1. fragmentation of adsorbed MoOCl$_{4}$ into adsorbed MoOCl$_{3}$ and one chlorine adatom on the Si-terminated (112) face of tetragonal MoSi$_{2}$ with silicon predeposited at an areal density of 16.9 atoms/nm², simulation cell of 1.24 nm² in the surface plane: rev-vdW-DF2 (remark: this method missed its lab check on clean surfaces' barriers; the surface itself rearranges; the layer rearranges into a lower form than its reference; the layer has a lower arrangement that the search missed; the barrier may be too high, as the path starts above the reactants' lowest state; the saddle has no imaginary mode on a rigid slab; counts from the reactant's rearranged layer; the saddle is mainly another motion than the bond's breaking) forward barrier E$_{a}$,fwd, referenced to the adsorbed reactant 0.49 eV
2. reaction Ru(Me-amd)2(CO)2* → Ru(CH3NC(CH3)NCH2)(Me-amd)(CO)2* + H* on Ru(10-15) precovered with 5.9 Si per nm², 1.69 nm² cell, Me-amd: N,N'-dimethylacetamidinate: r2SCAN+rVV10//rev-vdW-DF2 (remark: the same calculation in rev-vdW-DF2 missed its lab check on clean surfaces' barriers; an adsorbed state may be short-lived) forward barrier E$_{a}$,fwd, referenced to the adsorbed reactant 0.91 eV